formula	space group	theory	atomic volume [Å³ per atom]
orthorhombic Rb4AuBr3	Cmmm, orthorhombic	DFT (LDA)	37.0